Simulation summary

(001) TiPt2Zn2 surface (C2/m), 4.4 Å film by PBEsol -> work function Φ 4.53 eV
(100) ZrPd6Au2 surface (C2/m), 12.6 Å film by HISS -> work function Φ 4.81 eV
(001) Sr2TcO4 surface (I4/mmm), 6.4 Å film by PBEsol -> work function Φ 2.04 eV
(11-20) LaAuAs surface (P3m1), 11.0 Å film by MS-PBEl -> work function Φ 3.95 eV
(110) HfRuFeGa surface (F-43m), 8.6 Å film by SOGGA -> work function Φ 4.44 eV
(001) YNi2Zn surface (Pmma), 13.0 Å film by SG4 -> work function Φ 3.40 eV
(10-10) Sc3Au2CuZn3 surface (P-62m), 18.2 Å film by SCAN+rVV10 -> work function Φ 3.78 eV
(11-20) Hf2PtNiSi2 surface (R3m), 6.3 Å film by PBEsol -> work function Φ 4.20 eV